First-principles data

## Si(SiH<sub>3</sub>)(OH)<sub>2</sub>-SiH<sub>3</sub> silicon model cluster at the second transition state of aqueous H<sub>2</sub>O<sub>2</sub> oxidation of its Si-Si bond, 1 further explicit water, etchant at 1 mol/L, multistep oxidation; at this point: Si-O forms, Si-Si breaks, O-O breaks and H transfer
B3LYP-D4/C-PCM results
distance between the central Si and the leaving Si: 2.460 Å
imaginary frequency (absolute value): 402 cm^-1